Task: estimate the DFT-PBEsol result for I at the S position (site 2 of 2) in a sheet of ordered W<sub>0.75</sub>Mo<sub>0.25</sub>STe (1/12 substitution) (remark: doubtful).
Answer: total spin magnetic moment of the cell 0.477 Bohr magnetons and maximum spin magnetic moment on a single atom 0.056 Bohr magnetons

Task: estimate the r2SCAN+rVV10 result for a neutral Cs vacancy (next to 2 Br and 4 Cl) in Cs4Cl3Br (space group Pm-3m) (32-atom cell) (remark: doubtful).
Answer: total spin magnetic moment of the cell 1 Bohr magnetons

Q: What does r2SCAN+rVV10 give for Bi at the S position (site 4 of 5) in ordered Mg<sub>0.125</sub>Zn<sub>0.875</sub>S<sub>0.625</sub>Te<sub>0.375</sub> (space group No. 8) (1/10 substitution)?
A: The total spin magnetic moment of the cell is 1 Bohr magnetons and the maximum spin magnetic moment on a single atom is 0.214 Bohr magnetons.

Task: estimate the DFT-r2SCAN result for a neutral Cd vacancy (next to 3 S and 1 Se) in Cd3Hg3S4Se2 (space group P3m1) (36-atom cell) (remark: doubtful: the moment doesn't fit the electron count, so bands are partly filled on this k-mesh).
Answer: total spin magnetic moment of the cell 0.874 Bohr magnetons and maximum spin magnetic moment on a single atom 0.103 Bohr magnetons

Q: What does DFT-PBEsol give for a neutral B monovacancy (site 1 of 2) in Ga<sub>4</sub>B<sub>2</sub>As<sub>5</sub>Sb (space group No. 156) (36 atoms/cell) (remark: doubtful: the moment doesn't fit the electron count, so bands are partly filled on this k-mesh)?
A: The total spin magnetic moment of the cell is 0.898 Bohr magnetons and the maximum spin magnetic moment on a single atom is 0.049 Bohr magnetons.

Task: estimate the DFT-PBEsol result for a neutral In vacancy (site 1 of 3) in In2GaP3 (space group Pmm2) (24-atom cell) (remark: doubtful).
Answer: total spin magnetic moment of the cell 0.126 Bohr magnetons and maximum spin magnetic moment on a single atom 0.014 Bohr magnetons

Task: estimate the DFT-r2SCAN result for C at the N position (6-fold site) in HfZnN<sub>2</sub> (space group No. 156) (1/18 substitution) (remark: doubtful: the moment doesn't fit the electron count, so bands are partly filled on this k-mesh).
Answer: total spin magnetic moment of the cell 0.852 Bohr magnetons and maximum spin magnetic moment on a single atom 0.226 Bohr magnetons

Task: estimate the DFT-HSE06 result for a neutral Sr antisite on the Ta site in Ta<sub>2</sub>SrBa<sub>3</sub>O<sub>9</sub> (space group No. 176) (30 atoms/cell).
Answer: total spin magnetic moment of the cell 3 Bohr magnetons and maximum spin magnetic moment on a single atom 0.839 Bohr magnetons

Q: What does HISS give for a neutral O monovacancy in Fe<sub>2</sub>Ba<sub>2</sub>OS<sub>2</sub>F<sub>2</sub> (space group No. 139) (36 atoms/cell)?
A: The total spin magnetic moment of the cell is 32 Bohr magnetons and the maximum spin magnetic moment on a single atom is 3.602 Bohr magnetons.

Q: What does r2SCAN+D3(BJ) give for Br at the Se position (site 5 of 5) in ordered HfS<sub>0.5</sub>Se<sub>1.25</sub>Te<sub>0.25</sub> (space group No. 6) (1/10 substitution) (remark: doubtful)?
A: The total spin magnetic moment of the cell is 0.052 Bohr magnetons and the maximum spin magnetic moment on a single atom is 0.013 Bohr magnetons.

Task: estimate the B3LYP result for Mg at the In position in IGZO (InGaZnO<sub>4</sub>) (space group No. 63) (1/4 substitution) (remark: doubtful).
Answer: total spin magnetic moment of the cell 1 Bohr magnetons

Q: What does MS-PBEl give for K at the Sc position in wolframite-type scandium niobate (space group No. 13) (1/8 substitution)?
A: The total spin magnetic moment of the cell is 1.999 Bohr magnetons and the maximum spin magnetic moment on a single atom is 0.428 Bohr magnetons.

Q: What does DFT-PBEsol give for Ni at the vanadium position in vanadium nitride (VN) (space group No. 109) (1/18 substitution) (remark: doubtful: the moment doesn't fit the electron count, so bands are partly filled on this k-mesh)?
A: The total spin magnetic moment of the cell is 0.776 Bohr magnetons and the maximum spin magnetic moment on a single atom is 0.100 Bohr magnetons.

Q: What does DFT-HSE06 give for Si at the Al position (next to 3 P and 1 Sb) in ordered AlP<sub>0.2</sub>As<sub>0.2</sub>Sb<sub>0.6</sub> (space group No. 160) (1/20 substitution) (remark: doubtful)?
A: The total spin magnetic moment of the cell is 0.500 Bohr magnetons and the maximum spin magnetic moment on a single atom is 0.097 Bohr magnetons.

Q: What does DFT-PBEsol give for Ga at the Sn position (site 1 of 2) in Sn<sub>3</sub>Ca<sub>2</sub>O<sub>8</sub> (space group No. 12) (1/6 substitution)?
A: The total spin magnetic moment of the cell is 1 Bohr magnetons and the maximum spin magnetic moment on a single atom is 0.143 Bohr magnetons.

Q: What does DFT (LDA) give for Ga at the Zn position (site 5 of 7) in ordered Cd<sub>0.125</sub>Zn<sub>0.875</sub>Te (space group No. 156) (1/21 substitution) (remark: doubtful)?
A: The total spin magnetic moment of the cell is 0.000 Bohr magnetons and the maximum spin magnetic moment on a single atom is 0.000 Bohr magnetons.